First-principles data

| crystal | space group | system | functional | remark | result |
|---|---|---|---|---|---|
| TiNi4SiO8 | F-43m, #216 | - | rigid-ion Morse (force field) | - | minimum optical phonon frequency ω_min at the Γ point (imaginary modes negative) 150.6 1/cm |
| beta-InSe | P63/mmc, #194 | (0001) plane strained biaxially by -4.5%, remaining dimensions unchanged | PBE+D3(BJ) | - | minimum optical phonon frequency ω_min at the Γ point (imaginary modes negative) 22.81 1/cm |
| AlInN2 | P3m1, #156 | at 5 gigapascals | PBEsol | - | minimum optical phonon frequency ω_min at the Γ point (imaginary modes negative) 138.1 1/cm |
| InSnTe2 | P4/mmm | - | r2SCAN | - | minimum optical phonon frequency ω_min at the Γ point (imaginary modes negative) 35.17 1/cm |
| BaSrHf2O6 | Fm-3m | - | SevenNet-0 (machine-learned potential) | - | minimum optical phonon frequency ω_min at the Γ point (imaginary modes negative) -104.6 1/cm |
| YLaS3 | P3m1, #156 | +1% strain applied along the [11-20] axis | PBEsol | - | minimum optical phonon frequency ω_min at the Γ point (imaginary modes negative) 83.25 1/cm |
| perovskite NiKF3 | - | - | r2SCAN | doubtful | minimum optical phonon frequency ω_min at the Γ point (imaginary modes negative) 157.5 1/cm |
| InAgCl4 | C2/m, #12 | +0.75% (100) biaxial strain | PET-OMAD-S+D3(BJ) (machine-learned potential) | - | minimum optical phonon frequency ω_min at the Γ point (imaginary modes negative) 35.86 1/cm |
| SnGeO4 | - | 2D slab, +1.6% uniaxial strain along the shortest lattice vector, other dimensions fixed | PET-MAD-S 1.6 (machine-learned potential) | - | minimum optical phonon frequency ω_min at the Γ point (imaginary modes negative) 126.9 1/cm |
| Ti2AlCuO6 | R3, #146 | -2.25% (0001) biaxial strain | r2SCAN+D3(BJ)-ATM | - | minimum optical phonon frequency ω_min at the Γ point (imaginary modes negative) 107.5 1/cm |
| WMoSe4 | P-6m2 | +1.5% biaxial strain in the (0001) plane, other dimensions held | GFN1-xTB (tight binding) | - | minimum optical phonon frequency ω_min at the Γ point (imaginary modes negative) 17.75 1/cm |
| NiRu7 | P4/mmm, #123 | - | GFN1-xTB (tight binding) | doubtful: it relaxed to a cell whose proportions differ from the given one's by over 8% | minimum optical phonon frequency ω_min at the Γ point (imaginary modes negative) -171.0 1/cm |
| Cd2AsBr | P3m1, #156 | - | LDA | - | minimum optical phonon frequency ω_min at the Γ point (imaginary modes negative) 28.48 1/cm |
| AlLiCl4 | - | 2D slab | PBE | - | minimum optical phonon frequency ω_min at the Γ point (imaginary modes negative) 104.0 1/cm |
| MoSSe | P-3m1 | +4.5% uniaxial strain along [0001] | PBE+D3(BJ) | - | minimum optical phonon frequency ω_min at the Γ point (imaginary modes negative) 22.71 1/cm; average high-frequency dielectric constant 12.60 |
| 2H-GaCuO2 | - | -1% (0001) biaxial strain | WC | - | minimum optical phonon frequency ω_min at the Γ point (imaginary modes negative) 44.16 1/cm |
| Mn2CoFe | Fm-3m, #225 | - | MACE-MPA-0 (machine-learned potential) | - | minimum optical phonon frequency ω_min at the Γ point (imaginary modes negative) 207.2 1/cm |
| Ga2PN | P-4m2, #115 | at 2 gigapascals | PBE | - | minimum optical phonon frequency ω_min at the Γ point (imaginary modes negative) 126.3 1/cm |
| tetragonal GeO2 | - | +0.8% strain applied along the [100] axis | PBE | - | minimum optical phonon frequency ω_min at the Γ point (imaginary modes negative) 152.9 1/cm |
| SnS2 | Fd-3m, #227 | uniaxially strained by +2% along [110], zero transverse strain | PBEsol | - | minimum optical phonon frequency ω_min at the Γ point (imaginary modes negative) 57.31 1/cm |
| Pb2SSe | P4/nmm, #129 | - | rVV10 | - | minimum optical phonon frequency ω_min at the Γ point (imaginary modes negative) 16.68 1/cm |
| Zr4Sb5P3 | Pm, #6 | - | PET-OMat-S (machine-learned potential) | - | minimum optical phonon frequency ω_min at the Γ point (imaginary modes negative) 66.78 1/cm |
| Sc2Te3 | - | 2D slab, uniaxial Δa/a0 = +2%, with a the shortest lattice vector | LDA | - | minimum optical phonon frequency ω_min at the Γ point (imaginary modes negative) 49.35 1/cm |
| AuCu3Mg2 | R-3m, #166 | - | PBE | doubtful | minimum optical phonon frequency ω_min at the Γ point (imaginary modes negative) 69.90 1/cm |